DFT results

When Na3BaCa2P2Sb in Amm2 is calculated with MACE-MPA-0 (machine-learned potential), the speed of sound (shear waves, polycrystal) is 2.734 km/s and the Debye temperature from elastic constants is 301.9 K.